{"formula": "V2Nb4CN5", "sg": "P3m1, #156", "xc": "PET-OMAD-S (machine-learned potential)", "lowest ω_opt(Γ) (< 0 if imaginary) [cm-1]": 81.92}
{"formula": "PbS", "sg": "P21/m", "case": "at 1.5 GPa", "xc": "PET-OMAD-S (machine-learned potential)", "lowest ω_opt(Γ) (< 0 if imaginary) [cm-1]": 33.92}
{"formula": "GaCuPdBa", "sg": "R3m, #160", "case": "+3% biaxial strain in the (0001) plane", "xc": "GGA-PBEsol", "lowest ω_opt(Γ) (< 0 if imaginary) [cm-1]": 44.78}
{"formula": "B1 CaO", "case": "+2% biaxial strain in the (110) plane, other dimensions held", "xc": "PET-OMat-S+D3(BJ) (machine-learned potential)", "lowest ω_opt(Γ) (< 0 if imaginary) [cm-1]": 232.5}